Simulation summary

Compound & Space group & Functional & Average Ag Bader charge [e] & Average Se Bader charge [e] & Average F Bader charge [e] \\
\hline
AgSeF$_{6}$ & P312, No. 149 & r2SCAN & 1.04 & 2.64 & -0.61 \\